Task: estimate the r²SCAN with HSE06 band edges result for the holmium vacancy in xenotime-type holmium(III) arsenate (remark: further charges may be stable; 4f levels left out).
Answer: (+/-) charge transition level above the VBM 1.44 eV, (+/-) charge transition level below the CBM 4.63 eV, (2-/3-) charge transition level above the VBM 2.45 eV and (2-/3-) charge transition level below the CBM 3.62 eV

Task: estimate the r²SCAN+U result for a (31-1) slab of Ca2CrVO7 (space group Cm) (half a layer of O termination above O, half a layer of O and Ca, from the bulk band edges).
Answer: E_vac − E_CBM 5.2 eV

Q: What does DFT-r2SCAN give for the (101) surface of CaPd2As2 (space group I4/mmm) (ending in half a plane of Ca over Pd)?
A: The surface energy σ is 0.8 J m⁻².

Task: estimate the r²SCAN with HSE06 band edges result for the oxygen vacancy in pre-perovskite lead(II) titanate (space group I4/m) (site 8h at 0.26 0.55 0, in the growth that favours it most).
Answer: energy of formation for net charge +2 with the electron chemical potential at the VBM -3.24 eV, energy of formation for net charge +1 with the electron chemical potential at the VBM -0.52 eV, energy of formation for net charge 0 with the electron chemical potential at the VBM 2.29 eV and energy of formation for net charge -1 with the electron chemical potential at the VBM 5.45 eV

Task: estimate the DFT-HSE06 result for a (001) slab of ScVPt2Sn2 (space group Pmn2_1) (Pt termination above ScVSn2, from the bulk band edges).
Answer: E_vac − E_CBM 3.9 eV

Q: What does DFT-r2SCAN give for the (10-1) surface of Hf6C5O (space group C2/m) (ending in Hf6C5O over Hf6C5O)?
A: The E_vac − E_F is 3.1 eV.

Q: What does r²SCAN+rVV10 give for the (100) surface of ThSb (space group Fm-3m) (ending in ThSb over ThSb)?
A: The surface energy σ is 0.8 J m⁻².

Task: estimate the DFT-r2SCAN result for a (101) slab of Sc2Mg2AgAu2Zn (space group P-4m2) (half a layer of AgZn termination above 2 Sc).
Answer: E_vac − E_F 3.4 eV